Calculated properties

r²SCAN gives WNi3MgZn in I4/mmm a cell volume per atom of 12.6 Å^3/atom.